{"compound": "W2TaS4Se2", "system": "atomically thin sheet", "method": "TM", "remark": "doubtful", "work function Φ [eV]": 5.34}
{"compound": "LaNiAu2", "space_group": "Cmcm", "system": "(110) surface, 11.5 Å film", "method": "r²SCAN+rVV10", "work function Φ [eV]": 4.44}
{"compound": "(10-10) trigonal Bi2NiAu surface", "space_group": "P-3m1", "system": "3.8 Å thick layer", "method": "PBEsol", "remark": "doubtful", "work function Φ [eV]": 4.20}
{"compound": "CaMgYZn", "space_group": "P4mm", "system": "(110) surface, 7.6 Å film", "method": "HSE06", "work function Φ [eV]": 3.17}
{"compound": "NbGeTe4", "system": "Va(Ge)⁰ defect in a sheet, 36-atom simulation cell", "method": "PBEsol", "remark": "doubtful", "work function Φ [eV]": 4.58}
{"compound": "(110) monoclinic Cu2Ag3Co surface", "space_group": "C2/m", "system": "10.3 Å thick layer", "method": "r2SCAN", "work function Φ [eV]": 4.19}
{"compound": "(11-20) trigonal Ga2Rh3Mn surface", "space_group": "P-3m1", "system": "4.2 Å thick layer", "method": "HSEsol", "remark": "doubtful", "work function Φ [eV]": 4.75}
{"compound": "YSc4N5", "space_group": "C2/m", "system": "(100) surface, 4.6 Å film", "method": "r2SCAN", "work function Φ [eV]": 3.70}